DFT results

hydroxylated monoclinic HfO2(-111), with 2.3 terminal OH and 2.3 bridging OH per nm², surface O atom (bonded to 2 H and Hf; donating an H bond to O; 0.4 Å above the adsorbate-free surface's top heavy atom) beside reacted tBuCOOH (split into C5H9O2 (on Hf) and H (on O)), coverage 0.76 per nm² by r2SCAN+rVV10 (remark: other products may be lower) → minimum O–H bond length 0.97 Å, longest O–H bond length 1.01 Å, bond distance R(O–Hf) 2.29 Å, H-bond distance between its own H and the accepting O atom 1.66 Å
hydroxylated α-Al2O3(0001), with 15.3 bridging OH per nm², surface O atom (bonded to 2 H and 2 Al; donating 3 H bonds to O, donating an H bond to S; level with the adsorbate-free surface's top heavy atom) beside reacted MeSO3H (split into CH3O3S (with no bond to the surface) and H (on O)), coverage 0.73 per nm² by r2SCAN+rVV10 (remark: other products may be lower) → minimum O–H bond length 1.00 Å, longest O–H bond length 1.03 Å, minimum O–Al bond length 1.91 Å, longest O–Al bond length 2.07 Å, r(H···O) of the shortest donated H-bond 1.47 Å, H-bond distance between its own H and the accepting S atom 2.34 Å
hydroxylated MgO(111), with 13.1 bridging OH per nm², surface O atom (bonded to 2 H and 3 Mg; donating an H bond to Cl, donating an H bond to O; 0.2 Å above the adsorbate-free surface's top heavy atom) beside intact adsorbed TiCl4, coverage 1.09 per nm² by r2SCAN+rVV10 (remark: a bond of the surface opens) → minimum O–H bond length 0.99 Å, longest O–H bond length 1.01 Å, minimum O–Mg bond length 2.14 Å, longest O–Mg bond length 2.35 Å, H-bond distance between its own H and the accepting Cl atom 1.92 Å, H-bond distance between its own H and the accepting O atom 1.88 Å